Simulation summary

* CaSc2HfO6 (space group R-3): TM volume per atom 14.0 Å^3/atom
* Ti2PtNiGe2 (space group R3m), +2% uniaxial strain along [0001], other dimensions held: AM05 theoretical bandgap energy 0.73 eV